Simulation summary

Calculations on cubic lithium zinc antimonide with r2SCAN yield a conduction-band effective mass of 0.29 m0.

With r2SCAN, we obtain for Au3NiAs8 (space group #148) a bulk modulus K of 107 GPa.

Calculations on natrochalcite-type Cu2RbH3Se2O10 with HSE06 yield a theoretical smallest direct band-gap energy Eg,dir of 4.24 eV.

Calculations on W2V2Nb3 (space group #12) with r2SCAN yield a Re(ε) at 633 nm of -2.7 and an imaginary relative permittivity (2nk) at 633 nm of 26.